ωB97M-V with measured sublimation enthalpies predicts that the reaction Ru(CH3)Cp(CO)2(g) + 1/3 CH3OH(g) + 37/6 O2(g) → Ru(s) + 19/3 CO2(g) + 2 CO(g) + 14/3 H2(g) (remark: this method missed its lab check) has a ΔH_rxn(298 K) of -25.05 eV.
CCSD(T) with measured sublimation enthalpies predicts that the reaction Rh(EtCp)(cod)(g) + 9/4 CH3OH(g) → Rh(s) + 15/2 C2H4(g) + 9/4 CO(g) (cod: 1,5-cyclooctadiene) has a ΔH_rxn(298 K) of 4.66 eV.
ωB97M(2) with measured sublimation enthalpies gives the formation of solid molybdenum from MoF₅(g) and 5/8 Si₂H₆(g) with release of 5/4 SiF₄(g) and 15/8 H₂(g) (remark: the same calculation in ωB97M-V missed its lab check) a ΔH_rxn(298 K) of -7.23 eV.
ωB97M-V with measured sublimation enthalpies and rev-vdW-DF2's formation energy of the solid predicts that the overall reaction MoF₅(g) + (13/2) SiH₃Cl(g) = MoSi₂(s) + (5/4) SiF₄(g) + (13/4) SiCl₂(g) + (39/4) H₂(g) (remark: this method missed its lab check) has a ΔH_rxn(298 K) of -4.58 eV.
ωB97M-V with measured sublimation enthalpies gives the reaction Ir(EtCp)(chd)(g) + 35/2 H2(g) → Ir(s) + 13 CH4(g) (chd: 1,3-cyclohexadiene) (remark: this method missed its lab check) a ΔH_rxn(298 K) of -12.72 eV.
ωB97M(2) with measured sublimation enthalpies and rev-vdW-DF2's formation energy of the solid predicts that the reaction Ni(iPr-dad)2(g) + 4 SiH3Cl(g) → NiSi2(s) + iPr-dad(g) + CH3CHCH2(g) + CH2CCH2(g) + 2 SiCl2(g) + 2 HCN(g) + 8 H2(g) (iPr-dad: 1,4-diisopropyl-1,4-diazabutadiene) (remark: the same calculation in ωB97M-V missed its lab check) has a ΔH_rxn(298 K) of 6.85 eV.